Simulation summary

crystal, space group, system, theory, remark, result
surface reaction SiCl3CH3* → SiCl2CH3* + Cl* on the Ni-terminated δ-Ni2Si(100) surface (axes b < a < c), -, -, RPBE//rev-vdW-DF2, -, barrier height from the adsorbed reactant to the transition state 0.66 eV; ETS − E(gas-phase reactant) 0.62 eV
gas-phase reaction e + SnH3 → SnH2 + H⁺ + 2e, -, -, r²SCAN-D4//ωB97X-D3(BJ), not checked against measurements, reaction threshold energy from thermochemistry at 0 K 15.76 eV
"InGaZnO4 (amorphous, bare surface)", -, "F atom (bonded to Xe, and to Ga of the surface) of intact adsorbed XeF2, at a coverage of 0.86/nm²", HSE06 ΔSCF on r²SCAN+rVV10 geometries, "its lab check passed, but had no case like this; one small patch, and a learned potential made the glass; at best metastable, as a reacted form is lower; less sure, as electrons probably drifted into a level that the hole pulls down", F 1s XPS binding energy referred to the vacuum level of the surface before adsorption and calibrated to a single measured peak 691.33 eV
polar dissociation of an isolated Si(SiH3)F3 molecule to SiF3⁻ and SiH3⁺ by electron impact, -, -, ωB97M-V//ωB97X-D3(BJ), not checked against measurements, reaction threshold energy from thermochemistry at 0 K 9.03 eV
bixbyite indium oxide, Ia-3, "germanium–nitrogen complex (GeIn–NO), charge +1, spin 1/2, on the In site with 6 O at a mean 2.18 Å, about C1 symmetry, nucleus: O with 4 In at 2.14 to 2.23 Å, 2.85 Å from the atom with the most spin", HSE, this charge is never the stable one, net p-electron spin within the atom's projector augmented-wave sphere 0.033 electrons
isolated slab with 8 metal-atom layers built from bulk ferroelectric Pca21 ZrO2 in the (101) orientation, -, "polar axis [001], coverage of 4 H2O per 37 Å² on each face, with 1 H⁺ per 37 Å² shifted from the positive face to the negative face", PBEsol on r²SCAN+rVV10 geometries, not checked against measurements, "surface energy per unit area (mean of both faces, relative to the crystal and free H2O at 0 K) -0.59 J/m^2; relative energy ΔE taking the bulk m-phase (P21/c) and isolated H2O at 0 K as zero -117.9 meV per cation; energy of the parent bulk crystal relative to the bulk monoclinic (P21/c) phase 52.3 meV per cation; ΔE per cell for H2O uptake by the bare film (ΔE < 0 is favorable) -10.980 eV"
reaction SiCl2OH* → SiCl2* + OH* on Mo/Si-terminated tetragonal MoSi2(110), -, -, RPBE//rev-vdW-DF2, -, barrier height from the adsorbed reactant to the transition state 0.49 eV
the gas-phase dissociative electron attachment e⁻ + GeH2(PH3) → GeH2⁻ + PH3, -, -, B2GP-PLYP-D3(BJ)//ωB97X-D3(BJ), not checked against measurements, reaction threshold energy from thermochemistry at 0 K -0.14 eV
the Σ59 (553)[1-10] symmetric tilt grain boundary in CsCl-type RhAl, -, -, r²SCAN, -, shortest Al–Al interatomic distance 2.54 Å; nearest-neighbor Al-Rh distance (shortest) 2.38 Å; shortest Rh–Rh interatomic distance 2.80 Å
zinc-blende GeSi, F-43m, interstitial Co, r²SCAN with HSE06 band edges, a lower state may be missing; a charge may not be stable; such peaks were too low in GaN, vertical emission energy for radiative hole capture by the 0 state 0.68 eV
gaseous SiF3(dmae), -, name: (2-dimethylaminoethoxy)trifluorosilane, ωB97X-D3(BJ), -, Hirshfeld charge on Si 0.53 e; lowest Hirshfeld (stockholder) charge at any one fluorine centre -0.24 e; Hirshfeld charge of the most positive fluorine atom -0.20 e; Hirshfeld charge on the 2-dimethylaminoethoxo ligand 0.11 e
hydrogen interstitial in a-Ga2O3, -, averaged over samples, DD-PBE0, a learned potential made the glass; not checked against measurements, "level depth EC − ε(+1/-1) with each charge at its own most stable site (charge -1 limited to the hydride form) 0.37 eV; (+1/-1) charge transition level below the conduction band minimum, between the most stable site of each charge state 0.51 eV"
bare Ru(0001) surface, -, "F atom (in F5Mo; bonded to Mo, and to Ru of the surface; F-Mo 2.11 Å, F-surface Ru 2.16 Å; one of 2 alike) of the adsorbed product of the step MoF6 → MoF5* + F*, at a coverage of 0.99/nm²", r²SCAN on r²SCAN+rVV10 geometries, the product may have lower forms, "net Bader charge of the fluorine atom in the ground state -0.67 e; Q_Bader of F (final state, incl. core-hole charge) -0.03 e; ΔN_Bader of the adsorbate (core-hole state minus ground state, overestimates charge transfer) 0.58"
Zr2PbC, P63/mmc, r2SCAN structure, HSE06 + Boltzmann transport with a constant mean free path, the same calculation in r2SCAN missed its lab check; so anisotropic that a polycrystal's value can lie far from the mean, "ordinary low-field Hall coefficient RH for B ∥ a at 295 K (negative for electrons) -3.13 ×10⁻¹⁰ m³/C; ordinary Hall coefficient R0 in the low-field limit (T = 295 K, H ∥ c, negative for electrons) -2.04 ×10⁻¹⁰ m³/C; direction-averaged initial slope dρ_H/dB of the ordinary Hall resistivity at 295 K (negative if electron-like) -2.77 ×10⁻¹⁰ m³/C"
BaSnO3 with the perovskite structure, -, "I4/mcm film in (001) orientation, strained -3% along both in-plane directions, a ≤ b in the pseudocubic basis", GGA-PBEsol, the same calculation in r2SCAN+rVV10 missed its lab check; r2SCAN+rVV10 missed a lab check of how strain shifts anatase's soft mode, soft phonon frequency for polarization along a 141 1/cm; polar soft-mode frequency ωSM along b 141 1/cm; soft phonon frequency for polarization along c 209 1/cm; soft-mode share of the a-axis lattice permittivity 0.22; proportion of the ionic dielectric response along b arising from the soft phonon 0.22; soft-mode fraction of the ionic dielectric constant along c 0.89
first-order saddle point on the gas-phase protolysis pathway from Ga(CH3)3 + HI to Ga(CH3)2I + CH4, -, on the singlet potential energy surface, ωB97X-D3(BJ), -, magnitude of ν_imag 704 1/cm; Σq_Hirshfeld (atoms of reactant 1) 0.01 e